DFT results

* (101) surface of α-cristobalite SiO2 with 4.9 Q³ silanols/nm², band of the symmetric C-H stretch of CH3 bonded to C (2 modes per cell) at the reacting site after the step O-H* + Hf(MeCp)2Me(OMe) → O-Hf(MeCp)2Me* + MeOH, cell covering 1.6 square nanometres: r²SCAN+rVV10 (remark: such values missed their lab check in r2SCAN+rVV10; the product may have lower forms) harmonic wavenumber of the lowest mode in the band 3011 cm^-1, harmonic wave number of the uppermost mode in the band 3016 cm^-1